DFT results

- otherwise H-covered Si(001)-2×1 with rebonded SB steps, reaction Si3H8(g) → SiH(SiH3)2* + H* (dissociative adsorption) at the two atoms of the upper terrace's last dimer (bare Si and bare Si), 4.73 nm² cell: HSE06-D3(BJ)//r2SCAN+rVV10 with a CCSD(T) cluster correction (remark: not checked against measurements) reactant adsorption energy (negative if bound) -0.47 eV, ΔE_rxn from the separated reactants to the product -2.54 eV
- α-quartz SiO2(0001) with 9.7 geminal silanols per nm², etch step (*O)Si(OH)3 + H2O(g) → *OH + Si(OH)4(g) (H2O breaking the last Si-O back bond, with a neighbouring group of the surface as the proton's relay; once the site has reacted with 1 H2O), 1.44 nm² cell: HSE06-D3(BJ)//r2SCAN+rVV10 with a CCSD(T) cluster correction (remark: not checked against measurements) E_ads of the reactant (negative if bound) -0.59 eV, reaction energy ΔE_r (free reactants → free products) 0.86 eV, energy of reaction from infinitely separated reactants to surface-bound products prior to desorption -0.15 eV, desorption energy of the gas-phase product 1.01 eV